DFT results

Within r2SCAN + SOC, hole carriers in monoclinic AgSbS2 (space group C2/c, #15) is found to have a Seebeck coefficient α for a doping density of 1e+18/cm³ at 900 K of 780 μV K⁻¹, a Seebeck coefficient α for a doping density of 1e+19/cm³ at 900 K of 583 μV K⁻¹, a Seebeck coefficient α for a doping density of 1e+20/cm³ at 900 K of 385 μV K⁻¹ and a Seebeck coefficient α for a doping density of 1e+21/cm³ at 900 K of 190 μV K⁻¹. Electrons in the conduction band of Pt3Si (space group C2/m, #12) was studied in r2SCAN + SOC (remark: The undoped crystal's own electrons and holes change the coefficient by 10 μV/K or more up to 10²¹ per cm³ at 300 K, up to 10²¹ at 600 K and up to 10²¹ at 900 K, and the second set's often at heavier doping and lower temperature too. Those values, of which some even have their sign reversed, hang on the overlap, and on giving electrons and holes the same relaxation time), where its Seebeck coefficient α for a doping density of 1e+18/cm³ at 900 K equals 9 μV K⁻¹, its Seebeck coefficient α for a doping density of 1e+19/cm³ at 900 K equals 9 μV K⁻¹, its Seebeck coefficient α for a doping density of 1e+20/cm³ at 900 K equals 5 μV K⁻¹ and its Seebeck coefficient α for a doping density of 1e+21/cm³ at 900 K equals -31 μV K⁻¹. Within HSE06 + SOC, hole carriers in BaPdTe (space group I41md, #109) is found to have a Seebeck coefficient α for a doping density of 1e+18/cm³ at 900 K of 583 μV K⁻¹, a Seebeck coefficient α for a doping density of 1e+19/cm³ at 900 K of 490 μV K⁻¹, a Seebeck coefficient α for a doping density of 1e+20/cm³ at 900 K of 297 μV K⁻¹ and a Seebeck coefficient α for a doping density of 1e+21/cm³ at 900 K of 121 μV K⁻¹. Within HSE06 + SOC, electrons in the conduction band of KGaH4 (space group Pnma, #62) is found to have a Seebeck coefficient α for a doping density of 1e+18/cm³ at 900 K of -760 μV K⁻¹, a Seebeck coefficient α for a doping density of 1e+19/cm³ at 900 K of -562 μV K⁻¹, a Seebeck coefficient α for a doping density of 1e+20/cm³ at 900 K of -364 μV K⁻¹ and a Seebeck coefficient α for a doping density of 1e+21/cm³ at 900 K of -168 μV K⁻¹.